compound & space group & method & conduction-band effective mass [m_e] \\
\hline
lithium lead iodide Li₂PbI₄ & C2/m, no. 12 & DFT-r2SCAN & 0.46 \\